Relaxed structures from a DFT study of these cases:
- an O vacancy with added 2 H near the interface of Hf0.5Zr0.5O2/SiO2 on Si(001)
- an O vacancy near the interface of Hf0.5Zr0.5O2/SiO2 on Si(001)

They can include metastable forms and reference structures, such as a clean host or a free molecule. Learned potentials proposed many of the starting structures, and made any amorphous part.

A periodic cell (H6Hf17O129Si122Zr16, charge +1, net moment 1 μB), relaxed in r2SCAN:
290
Lattice="10.8885 0 0 0 10.8885 0 1.0861 -0.355 38.0228" pbc="T T T"
O 2.898 2.724 0.136
O 8.367 8.098 0.202
Si 4.067 3.861 0.285
Si 9.497 9.268 0.275
Si 1.633 1.733 0.428
Si 2.046 7.051 0.381
Si 4.155 9.379 0.416
Si 7.24 6.968 0.517
Si 7.549 1.803 0.581
Si 9.233 3.58 0.611
Si 2.884 0.051 1.612
Si 0.295 8.16 1.55
Si 8.535 0.027 1.724
Si 5.723 2.799 1.661
Si 3.078 5.469 1.727
Si 8.367 5.387 1.807
Si 5.686 8.204 1.76
Si 0.156 2.774 1.867
Si 4.332 1.381 2.978
Si 9.848 6.798 3.006
Si 1.595 9.536 3.007
Si 1.623 4.162 3.085
Si 4.403 6.805 3.138
Si 7.096 9.578 3.063
Si 9.845 1.297 3.204
Si 6.989 4.108 3.171
Si 5.699 0.04 4.395
Si 3.001 2.744 4.387
Si 2.983 8.197 4.397
Si 8.477 8.174 4.383
Si 0.331 -0.043 4.503
Si 8.418 2.714 4.453
Si 0.286 5.501 4.454
Si 5.717 5.477 4.547
Si 1.686 1.377 5.803
Si 7.058 1.37 5.798
Si 4.332 4.085 5.815
Si 9.811 4.097 5.789
Si 7.137 6.842 5.821
Si 1.648 6.853 5.797
Si 9.818 9.504 5.81
Si 4.364 9.55 5.775
Si 8.451 0.01 7.126
Si 0.301 2.738 7.146
Si 2.999 5.482 7.146
Si 3.039 0.027 7.177
Si 5.724 2.742 7.159
Si 8.481 5.46 7.183
Si 0.297 8.172 7.183
Si 5.75 8.205 7.152
Si 4.406 1.389 8.545
Si 9.813 1.367 8.495
Si 1.655 4.125 8.505
Si 7.097 4.088 8.523
Si 4.389 6.817 8.506
Si 1.671 9.535 8.526
Si 7.127 9.557 8.518
Si 9.843 6.816 8.557
Si 5.802 0.039 9.884
Si 11.16 -0.008 9.853
Si 8.457 2.716 9.881
Si 3.05 2.801 9.857
Si 0.315 5.452 9.906
Si 5.753 5.465 9.879
Si 3.057 8.183 9.885
Si 8.479 8.199 9.895
Si 1.657 1.4 11.101
Si 9.801 4.095 11.23
Si 7.109 6.835 11.235
Si 4.479 9.54 11.213
Si 7.144 1.359 11.314
Si 4.421 4.125 11.286
Si 1.69 6.821 11.251
Si 9.824 9.546 11.3
Si 3.084 0.095 12.392
Si 11.17 2.672 12.492
Si 3.08 5.524 12.643
Si 8.466 5.494 12.596
Si 11.222 8.175 12.62
Si 8.458 -0.031 12.74
Si 5.798 2.756 12.657
Si 5.833 8.205 12.658
Si 1.664 4.039 13.776
Si 1.804 9.615 13.75
Si 4.419 1.312 13.901
Si 9.887 1.341 14.001
Si 7.136 4.153 14.028
Si 9.856 6.812 14.004
Si 4.399 6.943 14.053
Si 7.183 9.466 14.221
Si 2.772 2.468 15.07
Si 11.062 5.173 15.133
Si 0.685 0.17 15.176
Si 8.819 3.017 15.237
Si 3.489 8.841 15.185
Si 5.281 10.444 15.221
Si 5.976 5.783 15.322
O 1.7 1.367 15.644
Si 8.396 7.803 15.607
O 9.959 4.091 15.79
O 7.172 6.752 15.892
H 0.935 5.815 16.227
O 3.276 3.206 16.438
H 5.483 -0.003 16.632
O 8.158 2.349 16.593
O 11.34 10.196 16.564
O 5.162 5.342 16.681
O 2.815 8.826 16.706
O 9.081 7.968 17.128
Si 1.487 9.332 17.487
Si 2.753 3.271 17.952
O 1.233 3.919 18.025
O 0.717 7.994 17.953
Si 7.903 2.815 18.1
O 6.774 3.982 18.207
Si 5.359 4.804 18.168
O 10.187 5.791 18.181
Si 10.131 7.424 18.257
O 2.657 1.824 18.618
O 9.343 3.396 18.707
O 3.966 4.112 18.677
Si 10.689 4.34 18.654
O 1.921 10.195 18.786
O 7.259 1.655 18.982
O 5.683 5.972 19.266
Si 1.978 0.718 19.574
O 9.831 7.803 19.822
O 11.353 1.209 19.945
H 7.85 4.603 19.859
O 6.419 10.203 19.899
Si 7.321 0.635 20.239
O 8.921 0.342 20.343
O 11.069 4.418 20.284
H 1.067 4.737 20.52
O 7.708 4.956 20.755
Si 6.216 5.752 20.769
O 2.841 0.61 20.915
Si 10.18 1.053 21.037
Hf 5.615 9.159 21.335
O 6.503 7.21 21.397
Si 10.222 7.278 21.358
O 3.776 8.269 21.549
O 6.801 1.244 21.632
O 5.197 4.79 21.563
O 2.761 5.84 21.584
O 1.015 7.833 21.773
O 9.887 2.456 21.863
Zr 9.678 4.618 22.056
O 2.952 3.253 22.186
Si 3.722 4.657 22.204
Si 2.575 7.369 22.16
O 10.592 0.151 22.329
O 9.543 8.34 22.445
O 4.746 10.517 22.634
O 7.058 9.475 22.686
Hf 3.099 1.088 22.797
O 11.316 4.923 23.102
Zr 7.514 7.518 23.344
O 2.183 10.024 23.294
Zr 11.183 9.331 23.41
Hf 6.485 0.633 23.543
O 1.405 1.917 23.523
O 4.859 1.951 23.703
O 3.713 4.917 23.827
O 2.782 7.484 23.804
Hf 10.274 1.644 23.923
O 6.789 5.424 23.888
O 8.248 1.767 23.962
O 9.061 4.318 24.037
O 5.484 7.7 24.021
Hf 1.813 3.848 24.22
Zr 4.032 9.259 24.183
O 10.519 -0.165 24.831
O 11.214 7.779 24.772
Zr 10.196 5.911 24.913
Zr 7.418 3.523 24.986
Hf 5.148 5.935 25.014
O 8.564 7.46 24.999
O 5.897 10.107 25.017
O 3.438 0.342 25.102
O 10.984 3.048 25.297
O 1.216 5.438 25.534
O 6.535 1.575 25.609
O 5.513 3.994 25.742
Zr 4.499 2.14 25.779
O 2.67 3.018 25.865
Hf 1.975 7.289 26.028
O 3.483 8.746 26.078
O 3.659 6.08 26.436
O 6.574 6.305 26.504
O 8.508 9.74 26.61
O 9.626 5.957 26.775
Zr 6.658 10.622 26.823
O 7.872 3.701 26.913
O 1.089 9.119 26.939
Hf 10.383 10.471 26.915
O 1.347 0.799 26.983
Hf 8.167 7.596 27.012
Zr 2.877 10.46 27.005
O 9.835 1.504 27.11
Hf 0.829 2.732 27.208
O 4.639 0.756 27.39
O 6.424 8.762 27.69
Zr 6.44 4.89 27.985
O 1.775 6.855 28.068
O 9.826 7.892 28.221
O 7.202 1.1 28.272
O 4.874 3.539 28.335
O 2.2 3.718 28.34
O 10.3 3.912 28.293
Hf 8.773 2.499 28.472
Zr 3.251 5.471 28.469
O 7.916 6.137 28.727
Hf 9.861 5.828 28.937
O 5.09 6.348 28.922
O 2.666 9.667 28.964
O 10.495 10.335 28.966
Zr 11.615 8.498 29.079
Zr 5.537 1.828 29.287
O 11.708 1.879 29.46
O 7.22 3.469 29.491
Hf 5.664 8.284 29.51
O 5.312 10.436 29.751
O 3.638 1.476 29.939
O 11.047 6.899 30.236
Hf 2.285 2.961 30.271
O 9.165 1.875 30.363
O 2.83 5.073 30.383
O 7.282 8.182 30.488
Hf 3.503 10.337 30.614
Zr 10.811 0.497 30.703
O 9.491 4.672 30.845
O 4.307 8.447 30.992
O 11.723 9.359 30.989
O 5.777 2.493 31.323
Zr 7.853 3.239 31.521
O 1.907 0.853 31.703
O 0.998 3.687 31.735
Si 7.652 8.412 32.044
O 3.456 3.371 32.128
Si 10.527 4.499 32.071
O 7.024 4.959 32.175
O 9.122 7.861 32.281
Hf 11.116 7.858 32.261
O 9.823 0.138 32.421
O 2.345 7.211 32.36
O 7.416 9.966 32.396
Si 4.775 2.594 32.61
Zr 2.475 5.181 32.553
O 11.168 5.811 32.742
O 7.722 1.71 32.758
O 3.156 9.836 32.793
O 6.454 7.613 32.892
O 4.213 1.115 32.993
Si 8.339 0.252 33.051
Si 2.701 0.476 33.098
O 4.688 5.956 33.056
Hf 4.009 7.957 33.073
O 9.718 3.578 33.168
Si 6.336 5.955 33.216
O 5.397 3.318 33.931
O 11.162 8.719 34.034
O 1.891 0.78 34.424
O 2.399 5.212 34.511
O 7.157 5.839 34.62
O 8.191 0.055 34.666
Si 9.953 3.432 34.834
O 3.363 7.631 34.919
O 11.482 2.884 35.168
O 9.229 7.471 35.339
O 8.762 2.498 35.356
O 3.456 2.562 35.418
O 9.607 4.91 35.376
Si 1.933 1.961 35.549
Si 5.085 2.814 35.472
Si 10.726 8.14 35.471
O 6.165 1.584 35.631
Si 8.462 6.062 35.582
Si 2.405 6.459 35.551
Si 7.774 1.244 35.682
O 11.783 6.97 35.834
O 5.435 3.836 36.694
O 10.811 9.237 36.694
O 1.874 1.276 37.016
O 2.866 5.901 37.003
O 7.866 6 37.09
O 8.144 0.791 37.175
H 5.894 9.589 37.227
H 10.805 3.656 37.306
O 4.167 7.88 37.956

A periodic cell (H6Hf17O129Si122Zr16, charge +1, net moment 1 μB), relaxed in r2SCAN:
290
Lattice="10.8885 0 0 0 10.8885 0 1.0861 -0.355 38.0228" pbc="T T T"
O 2.899 2.727 0.131
O 8.37 8.099 0.2
Si 4.067 3.866 0.286
Si 9.497 9.272 0.278
Si 1.635 1.736 0.43
Si 2.048 7.056 0.388
Si 4.158 9.382 0.416
Si 7.244 6.97 0.521
Si 7.551 1.808 0.585
Si 9.236 3.584 0.611
Si 2.888 0.055 1.612
Si 0.298 8.166 1.553
Si 8.537 0.031 1.726
Si 5.725 2.805 1.662
Si 3.082 5.473 1.73
Si 8.372 5.391 1.81
Si 5.69 8.209 1.76
Si 0.16 2.779 1.868
Si 4.337 1.385 2.979
Si 9.853 6.803 3.008
Si 1.6 9.54 3.008
Si 1.628 4.165 3.087
Si 4.409 6.808 3.14
Si 7.1 9.581 3.064
Si 9.85 1.301 3.205
Si 6.994 4.112 3.173
Si 5.705 0.045 4.395
Si 3.007 2.748 4.388
Si 2.989 8.202 4.397
Si 8.482 8.179 4.384
Si 0.337 -0.037 4.504
Si 8.424 2.718 4.454
Si 0.292 5.506 4.455
Si 5.723 5.482 4.549
Si 1.693 1.382 5.803
Si 7.065 1.373 5.798
Si 4.338 4.089 5.815
Si 9.817 4.102 5.789
Si 7.144 6.847 5.821
Si 1.655 6.858 5.797
Si 9.825 9.508 5.81
Si 4.371 9.555 5.775
Si 8.459 0.013 7.126
Si 0.308 2.744 7.146
Si 3.005 5.487 7.147
Si 3.047 0.033 7.176
Si 5.732 2.747 7.158
Si 8.488 5.465 7.182
Si 0.305 8.176 7.182
Si 5.757 8.211 7.152
Si 4.415 1.394 8.544
Si 9.82 1.372 8.493
Si 1.663 4.13 8.507
Si 7.105 4.092 8.522
Si 4.398 6.822 8.505
Si 1.679 9.54 8.523
Si 7.135 9.561 8.52
Si 9.851 6.82 8.555
Si 0.282 -0.003 9.849
Si 5.812 0.047 9.884
Si 8.466 2.722 9.879
Si 3.061 2.807 9.856
Si 0.321 5.457 9.907
Si 5.762 5.47 9.877
Si 3.066 8.189 9.882
Si 8.488 8.2 9.896
Si 1.669 1.406 11.095
Si 9.807 4.099 11.232
Si 1.701 6.827 11.247
Si 7.12 6.833 11.237
Si 4.489 9.546 11.21
Si 7.153 1.369 11.314
Si 4.434 4.13 11.287
Si 9.835 9.551 11.294
Si 3.095 0.103 12.388
Si 11.185 2.679 12.486
Si 3.092 5.532 12.639
Si 8.466 5.486 12.607
Si 11.234 8.181 12.614
Si 8.473 -0.023 12.73
Si 5.812 2.767 12.664
Si 5.843 8.208 12.651
Si 1.816 9.622 13.744
Si 1.678 4.046 13.772
Si 4.429 1.322 13.899
Si 9.902 1.349 13.99
Si 9.867 6.814 13.989
Si 4.413 6.947 14.048
Si 7.141 4.151 14.062
Si 7.195 9.477 14.204
Si 2.786 2.481 15.075
Si 11.072 5.177 15.124
Si 0.699 0.183 15.165
Si 3.507 8.85 15.17
Si 5.297 10.453 15.21
Si 8.838 3.004 15.256
Si 5.976 5.797 15.345
O 1.712 1.378 15.642
Si 8.406 7.816 15.578
O 9.976 4.094 15.782
O 7.185 6.77 15.879
H 0.948 5.825 16.214
O 3.29 3.221 16.443
H 5.5 -0.002 16.624
O 8.231 2.3 16.613
O 11.355 10.208 16.554
O 5.154 5.416 16.714
O 2.841 8.846 16.695
O 9.104 7.991 17.094
Si 1.509 9.345 17.467
O 0.743 8.002 17.928
Si 2.773 3.305 17.959
O 1.262 3.966 18.042
Si 7.943 2.824 18.107
O 6.732 3.883 18.073
Si 5.401 4.796 18.171
O 10.208 5.808 18.164
Si 10.154 7.432 18.206
O 2.641 1.853 18.621
Si 10.699 4.357 18.648
O 9.394 3.389 18.672
O 3.987 4.132 18.686
O 1.937 10.205 18.773
O 7.363 1.653 19.029
O 5.819 5.903 19.287
Si 1.971 0.73 19.556
O 9.857 7.83 19.777
O 11.329 1.176 19.933
O 6.416 10.205 19.905
Si 7.327 0.626 20.263
O 11.049 4.431 20.289
O 8.911 0.23 20.452
H 1.055 4.695 20.557
Si 6.345 5.687 20.8
O 2.833 0.626 20.902
Si 10.184 1.029 21.05
O 7.787 4.993 21.022
Si 10.268 7.263 21.279
Hf 5.584 9.146 21.316
O 6.463 7.219 21.399
O 3.733 8.29 21.512
O 5.206 4.803 21.565
O 2.743 5.851 21.583
O 6.795 1.23 21.653
O 0.984 7.853 21.769
H 9.063 9.226 21.754
O 9.891 2.427 21.872
Zr 9.548 4.614 21.959
Si 2.561 7.378 22.145
O 2.966 3.269 22.165
Si 3.737 4.678 22.183
O 10.613 0.123 22.337
O 9.482 8.496 22.254
O 4.734 10.515 22.639
O 7.029 9.436 22.69
Hf 3.121 1.145 22.762
O 11.275 4.889 23.119
O 2.21 10.086 23.306
Zr 7.345 7.423 23.387
O 1.415 1.925 23.51
Zr 11.286 9.39 23.466
Hf 6.471 0.618 23.555
O 4.858 1.958 23.715
O 3.688 4.94 23.814
O 2.727 7.54 23.783
Hf 10.269 1.687 23.917
O 6.75 5.439 23.934
O 8.243 1.704 23.989
O 9.011 4.252 23.994
O 5.408 7.669 24.068
Hf 1.784 3.878 24.183
Zr 4.024 9.288 24.217
O 11.168 7.79 24.727
O 10.562 -0.133 24.842
Zr 10.165 5.883 24.825
O 8.541 7.47 24.943
Zr 7.399 3.488 24.996
O 5.89 10.082 25.027
O 3.442 0.336 25.14
Hf 5.084 5.891 25.067
O 10.973 3.051 25.296
O 1.189 5.454 25.514
O 6.509 1.563 25.619
Zr 4.462 2.131 25.801
O 5.489 3.98 25.763
O 2.649 3.029 25.861
Hf 1.918 7.284 26.039
O 3.444 8.736 26.089
O 3.607 6.085 26.454
O 6.549 6.303 26.515
O 8.505 9.74 26.588
O 9.602 5.964 26.723
Zr 6.658 10.618 26.836
O 7.857 3.689 26.913
O 1.063 9.116 26.938
Hf 10.368 10.48 26.921
O 1.349 0.798 27.009
Hf 8.171 7.58 26.972
Zr 2.869 10.45 27.038
O 9.832 1.511 27.113
Hf 0.833 2.735 27.196
O 4.632 0.752 27.412
O 6.428 8.759 27.694
Zr 6.434 4.888 28.002
O 1.726 6.84 28.075
O 9.813 7.89 28.201
O 7.204 1.096 28.278
O 2.197 3.714 28.349
O 10.299 3.915 28.275
O 4.866 3.535 28.352
Hf 8.776 2.501 28.483
Zr 3.227 5.475 28.494
O 7.918 6.128 28.718
Hf 9.862 5.831 28.907
O 5.077 6.343 28.926
O 2.648 9.65 28.983
O 10.475 10.336 28.971
Zr 11.586 8.501 29.089
Zr 5.532 1.824 29.294
O 11.694 1.879 29.475
O 7.217 3.467 29.495
Hf 5.669 8.279 29.514
O 5.31 10.425 29.755
O 3.633 1.466 29.947
O 11.016 6.904 30.236
Hf 2.276 2.95 30.28
O 9.155 1.869 30.37
O 2.809 5.074 30.397
O 7.282 8.169 30.498
Hf 3.505 10.327 30.625
Zr 10.801 0.495 30.716
O 9.49 4.662 30.833
O 4.306 8.437 30.994
O 11.695 9.357 30.998
O 5.771 2.493 31.325
Zr 7.848 3.239 31.529
O 1.901 0.845 31.708
O 0.992 3.675 31.746
O 3.449 3.368 32.132
Si 10.519 4.492 32.063
Si 7.643 8.406 32.056
O 7.018 4.96 32.178
O 9.111 7.855 32.303
Hf 11.103 7.85 32.271
O 9.813 0.142 32.433
O 2.337 7.204 32.364
O 7.409 9.963 32.399
Si 4.769 2.59 32.614
Zr 2.463 5.173 32.569
O 11.16 5.803 32.738
O 7.709 1.707 32.761
O 3.153 9.831 32.794
O 6.441 7.611 32.901
O 4.208 1.109 32.992
Si 8.327 0.25 33.059
Si 2.697 0.47 33.103
O 4.68 5.948 33.065
Hf 4.003 7.948 33.078
O 9.704 3.576 33.163
Si 6.329 5.951 33.224
O 5.393 3.315 33.933
O 11.159 8.717 34.039
O 1.889 0.774 34.429
O 2.387 5.212 34.523
O 7.154 5.836 34.625
O 8.176 0.052 34.672
Si 9.945 3.429 34.831
O 3.356 7.629 34.922
O 11.475 2.878 35.16
O 9.226 7.47 35.342
O 8.753 2.497 35.352
O 3.45 2.564 35.415
O 9.604 4.908 35.372
Si 5.079 2.815 35.477
Si 10.72 8.143 35.478
O 6.157 1.584 35.637
Si 1.928 1.96 35.551
Si 8.46 6.06 35.586
Si 2.398 6.461 35.562
Si 7.765 1.244 35.688
O 11.777 6.972 35.844
O 5.431 3.842 36.693
O 10.807 9.243 36.695
O 1.872 1.279 37.018
O 2.864 5.904 37.011
O 7.869 5.998 37.094
O 8.142 0.794 37.179
H 5.896 9.59 37.226
H 10.804 3.657 37.304
O 4.17 7.883 37.956

A periodic cell (H6Hf17O129Si122Zr16, charge +1, net moment 1 μB), relaxed in r2SCAN:
290
Lattice="10.8885 0 0 0 10.8885 0 1.0861 -0.355 38.0228" pbc="T T T"
O 2.89 2.736 0.128
O 8.359 8.11 0.194
Si 4.062 3.87 0.292
Si 9.491 9.278 0.281
Si 1.63 1.743 0.435
Si 2.039 7.061 0.396
Si 4.144 9.39 0.417
Si 7.238 6.979 0.522
Si 7.545 1.814 0.589
Si 9.226 3.592 0.614
Si 2.877 0.063 1.617
Si 0.287 8.171 1.558
Si 8.529 0.037 1.729
Si 5.715 2.809 1.665
Si 3.074 5.479 1.734
Si 8.361 5.4 1.812
Si 5.679 8.216 1.758
Si 0.15 2.787 1.868
Si 4.322 1.395 2.984
Si 9.838 6.812 3.013
Si 1.585 9.55 3.011
Si 1.613 4.175 3.089
Si 4.396 6.82 3.142
Si 7.085 9.59 3.064
Si 9.837 1.312 3.206
Si 6.979 4.123 3.174
Si 5.689 0.054 4.397
Si 2.989 2.759 4.391
Si 2.973 8.213 4.398
Si 8.465 8.189 4.386
Si 0.32 -0.027 4.506
Si 8.408 2.728 4.453
Si 0.276 5.516 4.458
Si 5.707 5.492 4.55
Si 1.673 1.394 5.806
Si 7.045 1.387 5.798
Si 4.318 4.104 5.817
Si 9.797 4.113 5.789
Si 1.636 6.871 5.798
Si 7.124 6.859 5.824
Si 9.804 9.522 5.811
Si 4.351 9.567 5.776
Si 8.437 0.028 7.127
Si 0.285 2.756 7.148
Si 2.984 5.502 7.15
Si 3.026 0.044 7.178
Si 5.71 2.76 7.158
Si 8.466 5.476 7.182
Si 0.283 8.189 7.182
Si 5.735 8.223 7.154
Si 4.39 1.409 8.544
Si 9.795 1.388 8.497
Si 1.637 4.146 8.505
Si 7.079 4.108 8.522
Si 4.372 6.84 8.509
Si 1.654 9.555 8.524
Si 7.11 9.578 8.518
Si 9.827 6.834 8.554
Si 11.145 0.011 9.85
Si 5.784 0.061 9.884
Si 8.437 2.738 9.881
Si 3.031 2.822 9.852
Si 0.295 5.472 9.907
Si 5.735 5.484 9.878
Si 3.039 8.209 9.888
Si 8.462 8.216 9.889
Si 1.639 1.422 11.097
Si 9.777 4.118 11.23
Si 1.671 6.844 11.249
Si 7.091 6.856 11.231
Si 4.458 9.571 11.218
Si 7.12 1.385 11.315
Si 4.398 4.146 11.282
Si 9.806 9.564 11.291
Si 3.068 0.133 12.402
Si 11.148 2.691 12.483
Si 3.058 5.546 12.639
Si 8.441 5.516 12.599
Si 5.811 8.225 12.649
Si 11.202 8.197 12.617
Si 8.44 -0.013 12.725
Si 5.77 2.783 12.658
Si 1.782 9.643 13.742
Si 1.632 4.065 13.764
Si 4.39 1.36 13.925
Si 9.862 1.359 13.986
Si 7.101 4.181 14.029
Si 9.836 6.836 13.999
Si 4.381 6.964 14.047
Si 7.158 9.495 14.202
Si 2.733 2.523 15.096
Si 11.024 5.181 15.128
Si 0.663 0.2 15.166
Si 8.77 3.017 15.221
Si 3.474 8.867 15.164
Si 5.261 10.473 15.211
Si 5.947 5.812 15.34
O 1.674 1.396 15.641
Si 8.368 7.84 15.582
O 9.913 4.095 15.738
O 7.151 6.787 15.883
H 0.911 5.801 16.224
O 8.089 2.329 16.549
O 3.174 3.294 16.464
H 5.47 -0.002 16.63
O 11.326 10.225 16.556
O 5.128 5.405 16.701
O 2.808 8.851 16.689
O 9.061 8.043 17.095
Si 1.478 9.355 17.462
O 0.704 8.018 17.923
Si 2.661 3.363 17.989
Si 7.865 2.816 18.068
O 6.607 3.826 18.134
O 1.148 3.969 18.105
O 10.119 5.825 18.096
Si 5.32 4.798 18.17
Si 10.114 7.437 18.187
O 2.619 1.881 18.616
O 9.303 3.389 18.581
O 3.889 4.197 18.698
Si 10.588 4.401 18.727
O 1.926 10.216 18.765
O 7.362 1.593 18.979
O 5.761 5.928 19.268
Si 1.962 0.747 19.536
O 9.844 7.829 19.777
O 11.319 1.175 19.925
O 6.427 10.176 19.894
Si 7.332 0.607 20.235
O 10.802 4.554 20.313
O 8.912 0.213 20.469
Si 6.314 5.703 20.763
O 2.829 0.64 20.889
Si 10.185 1.029 21.043
O 7.738 4.971 20.959
Si 10.261 7.284 21.273
Hf 5.601 9.129 21.304
O 6.487 7.218 21.39
O 3.75 8.273 21.465
O 6.793 1.218 21.627
O 5.192 4.84 21.574
O 2.711 5.848 21.678
Zr 9.496 4.601 21.819
O 0.995 7.864 21.784
H 9.082 9.264 21.757
O 9.889 2.421 21.872
Si 2.58 7.411 22.149
O 3.005 3.259 22.241
Si 3.746 4.682 22.222
O 10.64 0.141 22.34
H 1.085 5.206 22.285
O 9.497 8.531 22.257
O 4.756 10.494 22.636
Hf 3.155 1.122 22.741
O 7.058 9.439 22.679
O 11.389 4.85 22.986
O 2.247 10.088 23.315
Zr 7.41 7.44 23.366
Hf 6.518 0.601 23.53
O 1.463 1.897 23.542
Zr 11.31 9.415 23.468
O 4.906 1.925 23.729
O 2.765 7.569 23.786
Hf 10.3 1.726 23.898
O 3.733 4.932 23.856
O 8.269 1.701 23.971
O 9.17 4.197 23.995
O 6.844 5.389 23.964
O 5.454 7.643 24.055
Zr 4.077 9.285 24.24
Hf 1.9 3.793 24.292
O 11.193 7.8 24.719
O 10.581 -0.108 24.841
Zr 10.153 5.915 24.828
Zr 7.476 3.492 24.979
O 8.559 7.497 24.961
O 5.941 10.075 25.026
Hf 5.156 5.879 25.077
O 3.495 0.311 25.169
O 11.065 3.031 25.328
O 1.209 5.456 25.431
O 6.58 1.552 25.636
Zr 4.562 2.093 25.813
O 5.556 3.965 25.78
O 2.741 3.005 25.913
Hf 1.958 7.272 26.017
O 3.492 8.713 26.106
O 3.638 6.057 26.44
O 6.582 6.307 26.531
O 8.552 9.731 26.607
O 9.623 5.959 26.707
Zr 6.712 10.613 26.841
O 7.91 3.687 26.911
O 1.105 9.102 26.931
Hf 10.417 10.475 26.912
O 1.394 0.776 27.02
Hf 8.196 7.585 26.995
Zr 2.916 10.43 27.05
O 9.873 1.502 27.135
Hf 0.861 2.703 27.253
O 4.694 0.721 27.424
O 6.462 8.759 27.707
Zr 6.468 4.864 27.996
O 1.752 6.819 28.054
O 9.85 7.869 28.207
O 7.244 1.082 28.297
O 10.331 3.912 28.287
O 4.906 3.51 28.352
O 2.23 3.711 28.36
Hf 8.802 2.494 28.491
Zr 3.26 5.471 28.492
O 7.952 6.114 28.718
Hf 9.894 5.822 28.922
O 5.108 6.333 28.923
O 2.69 9.624 28.99
O 10.519 10.323 28.968
Zr 11.625 8.488 29.088
Zr 5.565 1.804 29.31
O 0.843 1.873 29.465
O 7.248 3.46 29.501
Hf 5.688 8.269 29.521
O 5.34 10.42 29.78
O 3.658 1.455 29.945
O 11.059 6.893 30.238
Hf 2.311 2.949 30.291
O 9.198 1.871 30.375
O 2.845 5.071 30.398
O 7.303 8.154 30.499
Hf 3.529 10.318 30.637
Zr 10.831 0.485 30.716
O 9.515 4.668 30.836
O 4.331 8.428 31.005
O 11.73 9.35 30.998
O 5.794 2.489 31.332
Zr 7.875 3.238 31.537
O 1.924 0.844 31.708
O 1.015 3.675 31.743
O 3.472 3.363 32.136
Si 10.544 4.492 32.067
Si 7.668 8.395 32.056
O 7.036 4.954 32.177
O 9.137 7.843 32.294
Hf 11.131 7.85 32.277
O 9.837 0.126 32.426
O 2.361 7.203 32.372
O 7.435 9.951 32.398
Si 4.792 2.587 32.621
Zr 2.489 5.173 32.575
O 11.186 5.801 32.742
O 7.737 1.696 32.752
O 3.173 9.828 32.799
O 6.465 7.603 32.903
O 4.229 1.105 32.992
Si 8.352 0.24 33.057
Si 2.716 0.469 33.107
O 4.699 5.945 33.066
Hf 4.026 7.946 33.092
O 9.722 3.577 33.16
Si 6.348 5.944 33.226
O 5.411 3.315 33.937
O 11.17 8.721 34.04
O 1.901 0.773 34.427
O 2.408 5.21 34.526
O 7.168 5.827 34.626
O 8.195 0.05 34.67
Si 9.959 3.43 34.833
O 3.373 7.624 34.928
O 11.488 2.88 35.155
O 8.764 2.496 35.343
O 9.236 7.469 35.335
O 3.462 2.559 35.409
O 9.617 4.909 35.37
Si 5.091 2.813 35.482
Si 10.729 8.144 35.48
O 6.17 1.581 35.632
Si 1.939 1.96 35.552
Si 8.472 6.059 35.589
Si 2.409 6.459 35.568
Si 7.778 1.243 35.686
O 11.786 6.971 35.833
O 5.438 3.84 36.697
O 10.813 9.243 36.696
O 1.874 1.281 37.017
O 2.863 5.902 37.018
O 7.874 6 37.093
O 8.151 0.798 37.177
H 5.877 9.6 37.224
H 10.789 3.659 37.303
O 4.154 7.892 37.956
